Calculated properties

[DFT-LDA] polar orthorhombic (Pca21) Hf0.5Zr0.5O2 with Y on 12.5% of the cation sites and compensating vacancies on 3.12% of the O sites, clamped to the polar phase's (001) plane at 0% biaxial strain, in its own lowest orientation, one quasi-random Hf14Zr14Y4O62 cell (remark: not checked against measurements): ΔE relative to the polar Pca2_1 film = 0.0 meV per formula unit
[r²SCAN + T-matrix and Boltzmann transport] monoclinic zirconium dioxide, nickel interstitial (Ni(i)), +2 charge state, 1 × 10²⁰ defects per cm³, excluding phonon scattering by free carriers (remark: this method missed its lab check on dopants that give free carriers; the defect's scattering is probably a little low; the host's anharmonic force constants fit less well than usual): average rate of phonon scattering by defects at 1.5 THz = 3.3 ns⁻¹, average rate of phonon scattering by defects at 2 THz = 7.3 ns⁻¹, average rate of phonon scattering by defects at 3 THz = 36 ns⁻¹, average rate of phonon scattering by defects at 4 THz = 100 ns⁻¹, average rate of phonon scattering by defects at 6 THz = 140 ns⁻¹, average rate of phonon scattering by defects at 8 THz = 140 ns⁻¹
[HSE] 4H-silicon carbide, chlorine-scandium pair (Cl(C)–Sc(Si)), most stable configuration of each charge state (remark: not checked against measurements): (+2/+1) thermodynamic transition level above the valence band edge = 2.17 eV, pressure coefficient of ε(+2/+1) − EV = 8 meV/GPa, pressure coefficient of the depth of the (+2/+1) charge transition level below the conduction band edge = -6 meV/GPa
[r²SCAN] amorphous In-Ga-Zn-O (In:Ga:Zn = 1:1:4), Zn atom (bonded to 4 O; 3.64 Å from the defect) at an O vacancy with one H 3.0 Å away (charge -1; as H on metal; the missing O was bonded to 1 In and 2 Zn; the metals nearest to the vacant site are In at 1.5 Å, Zn at 1.7 Å, Zn at 2.6 Å, Ga at 3.1 Å and Zn at 3.1 Å) (remark: such values missed their lab check; a learned potential made the glass; metals trap two of the electrons, and in HSE06 such forms are almost never as stable as charge +1): ⁶⁷Zn NMR quadrupolar coupling parameter C_Q = 24.6 MHz, asymmetry ηQ of the quadrupole coupling tensor = 0.17
[LDA on r²SCAN+rVV10 geometries] free-standing HfO2 slab (parent phase: tetragonal P42/nmc, orientation: (101), cation layers: 5), reference cell for hkl: 3.6 × 3.6 × 5.2 Å, adsorbate loading per face: 5 H2O per 45 Å² (remark: the same calculation in r2SCAN+rVV10 missed its lab check; the bare film is only metastable; it may have no barrier to the lower form; only metastable): reaction energy per H2O taken up by the bare film (negative if exothermic) = -1.433 eV
[RPBE] W self-diffusion along the coincidence interface of W(001) with TiN(001), 8:9 coincidence cell, rotation angle 45°, TiN strained by -0.2% and -0.2% (remark: the same calculation in r2SCAN missed its lab check; an idealized interface): diffusion barrier of the W vacancy along [010] = 2.70 eV, diffusion barrier of the W vacancy along [-100] = 2.70 eV
[RPBE//r²SCAN+rVV10] Pd(111) + 22.9 F/nm² (adsorbed on the bare surface), reaction HF(g) → F(surface) + 1/2 H2(g), surface area of 0.79 nm² per cell (remark: r2SCAN+rVV10 missed its lab check; a rebuilt layer, which a real surface needn't reach; r2SCAN+rVV10's magnetism here may be an artefact): mean reaction energy between zero coverage and this coverage = 1.13 eV
[BEEF-vdW on rescaled rev-vdW-DF2 geometries] subsurface H interstitial at the Sc-terminated ScSi(010) surface, axes c < a < b, the most weakly bound atom of an adsorbed layer of 10.3 H atoms/nm² (6 per cell), with the others left on the surface, most stable site up to 2.15 Å deep (remark: the same calculation in rev-vdW-DF2 missed its lab check on pure metals): energy referenced to hydrogen adsorbed on the surface = 0.62 eV
[harmonic transition-state theory on r²SCAN+rVV10//rev-vdW-DF2] reaction Ni(tmeda)Cl* + Al(CH3)3Cl* → Ni(tmeda)(CH3)Cl* + Al(CH3)2Cl* on Al-terminated NiAl(100), tmeda: tetramethylethylenediamine (remark: the same calculation in rev-vdW-DF2 missed its lab check on barriers; a bond is so stretched that an adsorbate may be little more than its pieces; close to its periodic image, so may depend on the cell's size; the barrier may be far too high, as the path may not begin at the reactant's lowest pose; only an estimate, as no saddle converged): log₁₀(k1/s⁻¹), forward step, per site with θ = 1 for each adsorbed reactant, T = 200 °C = 2.9, log₁₀(k1/s⁻¹), forward step, per site with θ = 1 for each adsorbed reactant, T = 300 °C = 4.7, log₁₀(k1/s⁻¹), forward step, per site with θ = 1 for each adsorbed reactant, T = 400 °C = 6.0, log10 of the reverse reaction rate per site in s⁻¹ at unit coverages and 300 °C = 7.6
[LAK on r²SCAN geometries] In2O3 (Ia-3) doped with lanthanum to 4.8×10²⁰ cm⁻³ (1.56% of the indium sites), neutral dopants periodically arranged on sites of symmetry 2 with 6-fold oxygen coordination, undoped lattice constants from r2SCAN, SOC omitted (remark: not checked against measurements; another form is close in energy, and other methods may prefer it): cell volume times rms matrix element of the dopant potential between conduction states separated by 0.54 Å⁻¹ and lying 0.99 eV from the band edge = 50 eV Å³
[ωB97M-V/SMD//B3LYP-D4] third saddle point along the H3PO4-promoted aqueous hydrolysis of the Si-N bond of Si(NH2)3-NHBH2 (cluster model for SiBN), 3 further explicit waters, etchant at 1 mol/L, associative path; at this point: H transfer: Si–N(leaving group) Wiberg bond index = 0.71, central Si atomic charge (IAO) = 1.78 e, IAO charge on the leaving N = -0.95 e
[G0W0@ωB97X-D3(BJ)//ωB97X-D3(BJ)] gaseous CFBrI, name: bromofluoroiodomethyl radical (remark: not checked against measurements): binding energy of occupied level 1, counted from the highest, with levels of like energy grouped = 8.8 eV, binding energy of occupied level 2, counted from the highest, with levels of like energy grouped = 10.4 eV, binding energy of occupied level 3, counted from the highest, with levels of like energy grouped = 10.8 eV, binding energy of occupied level 4, counted from the highest, with levels of like energy grouped = 11.7 eV, binding energy of occupied level 5, counted from the highest, with levels of like energy grouped = 11.9 eV, binding energy of occupied level 6, counted from the highest, with levels of like energy grouped = 12.7 eV